| Compound | Symmetry | Theory | Result |
|---|---|---|---|
| tetragonal AlRh2NiC | P4/mmm, no. 123 | hybrid DFT (HSE06) | lowest zone-center optical phonon frequency (negative if imaginary) 85.43 cm⁻¹ |
| orthorhombic HAlO2 | Cmc21, no. 36 | optPBE-vdW | calculated E_g 5.28 eV |
| orthorhombic Pd3Ga2B | Pmm2, no. 25 | PET-OMat-S (machine-learned potential) | E_form -0.31 eV per atom |
| trigonal LaPbSbO6 | P312, no. 149 | PET-MAD-S 1.6 (machine-learned potential) | lowest zone-center optical phonon frequency (negative if imaginary) 92.39 cm⁻¹; direction-averaged lattice contribution to the thermal conductivity at 300 K 6.074 W/m·K; lattice thermal conductivity κ_⊥ (normal to c) at 300 K 6.540 W/m·K; c-axis lattice thermal conductivity at 300 K 5.142 W/m·K; average lattice thermal conductivity of the isotopically pure crystal at 300 K 6.084 W/m·K |
| hexagonal CsCuS | P63/mmc, no. 194 | PET-OMAD-S (machine-learned potential) | single-crystal elastic constant C44 23.06 GPa; isotropic Poisson ratio (VRH) 0.231; polycrystalline longitudinal sound velocity 4.023 km s⁻¹; aggregate shear-wave velocity V_S 2.381 km s⁻¹; θ_D from the mean sound velocity 271.4 K |
| monoclinic Hf3Zr5S4 | Cm, no. 8 | optPBE-vdW | volume per atom 20.2 Å3/atom |
| cubic RbMgRhH6 | F-43m, no. 216 | mBEEF | E_form -0.16 eV per atom |
| tetragonal MgSn2S2Se | I4/mmm, no. 139 | SCAN | E_form -0.74 eV per atom |